Computed values

compound	space group	functional	remark	calculated k-mesh bandgap (can be wider than the actual bandgap, values under 0.1 eV given as 0) [eV]
Rb₂CoSi₂O₆	No. 20	PBE+U	-	3.25
CdMnV₂O₆	No. 7	PBE+U	-	1.21
Tl₂FeNiO₄	No. 15	r2SCAN	-	0.17
Li₂VOF₅	No. 144	r2SCAN	-	2.73
Zn₂Mn₃O₈	No. 12	PBE+U	-	1.19
RbAgCrO₃	No. 62	PBE+U	-	0.67
Ni₃Fe₂GeO₈	No. 186	r2SCAN	-	1.47
CrTa₂VO₈	No. 65	r2SCAN	-	0.79
CaMnGeO₅	No. 15	PBE+U	-	0.63
Gd₆Pd₇Ga₈Al₈	No. 225	PBE+U	-	0.00
Ni₂Cr₂O₇	No. 12	r2SCAN	-	0.00
Co₂Zn₂In₂O₇	No. 194	r2SCAN	-	0.00
Na₃Sr₂VO₆	No. 70	PBE+U	-	2.20
Cu₃V₂Sb₄	No. 194	PBE	-	0.00
cubic spinel copper(II) chromite	-	PBE+U	-	0.00
Gd₅B₈Ge₂	No. 127	PBE+U	-	0.00
CsPdFeF5	Imma	r2SCAN	-	0.30
Li₂NiMn₃O₈	No. 166	r2SCAN	-	1.21
TbCr₄In₈	No. 42	PBE	4f levels left out	0.00
Rb₄CoNi₃F₁₂	No. 166	r2SCAN	-	1.97
K4MgNi3F12	Im-3m	r2SCAN	-	2.80
Ca₂CrGaO₅	No. 46	r2SCAN	-	1.71
Os9Fe3B5	Amm2	PBE	-	0.00
MnAlBO₄	No. 37	r2SCAN	-	3.02
Na₆FeO₄	No. 186	r2SCAN	-	0.46
SrCr₂Al₉	No. 191	PBE	-	0.00
Ba₃NbV₂O₉	No. 1	PBE+U	-	0.46
CaRhCrO₄	No. 19	r2SCAN	-	0.34
Sr3Ru2NiO9	Cmcm	r2SCAN	-	0.57
AgCoHfF₇	No. 63	r2SCAN	-	1.65
MnFeV4O12	C2	PBE+U	-	1.87
RbNiV2O7	P2/c	PBE+U	-	0.35